DFT results

DFT-HSE06 gives a pair made of P incorporated on the Se sublattice and a missing W atom in 2H-tungsten diselenide (remark: P_Se–v_W(-3) may not be converged; P_Se–v_W can rearrange into a lower defect) an association energy for P_Se^-1 + v_W^-2 ⇌ (P_Se-v_W)^-3 (positive = bound) of -0.38 eV. DFT-r2SCAN predicts that Mg on Al's site next to a vacancy of Al in wurtzite AlN (P63mc) (remark: Mg_Al–v_Al can rearrange into a lower defect; v_Al can rearrange into a lower defect) has an association energy for Mg_Al^-1 + v_Al^+1 ⇌ (Mg_Al-v_Al)^0 (positive = bound) of 0.47 eV, an association energy for Mg_Al^-1 + v_Al^0 ⇌ (Mg_Al-v_Al)^-1 (positive = bound) of -0.05 eV, an association energy for Mg_Al^-1 + v_Al^-1 ⇌ (Mg_Al-v_Al)^-2 (positive = bound) of -0.37 eV and an association energy for Mg_Al^-1 + v_Al^-2 ⇌ (Mg_Al-v_Al)^-3 (positive = bound) of -0.85 eV. DFT-HSE06 gives La on Zr's site next to Ti on Zr's site in monoclinic ZrO2 (P21/c) an association energy for La_Zr^0 + Ti_Zr^0 ⇌ (La_Zr-Ti_Zr)^0 (positive = bound) of 0.64 eV, an association energy for La_Zr^-1 + Ti_Zr^0 ⇌ (La_Zr-Ti_Zr)^-1 (positive = bound) of 0.39 eV and an association energy for La_Zr^-1 + Ti_Zr^-1 ⇌ (La_Zr-Ti_Zr)^-2 (positive = bound) of 0.01 eV. DFT-r2SCAN predicts that a pair made of substitutional As and substitutional Sn in diamond-cubic germanium (Fd-3m) has an association energy for As_Ge^+1 + Sn_Ge^0 ⇌ (As_Ge-Sn_Ge)^+1 (positive = bound) of 0.12 eV.